{"compound": "Pt3NiCoMo2", "space_group": "P21/m, #11", "method": "r2SCAN", "V/N [Å^3/atom]": 14.0}
{"compound": "BaCaLaF7", "space_group": "P21/c", "system": "no spin", "method": "r²SCAN+U", "V/N [Å^3/atom]": 15.3}
{"compound": "Rh2RbF6", "space_group": "Fd-3m, #227", "method": "PBEsol", "V/N [Å^3/atom]": 15.8}
{"compound": "GaCuP", "space_group": "Pmm2, #25", "method": "r²SCAN+rVV10", "V/N [Å^3/atom]": 17.0}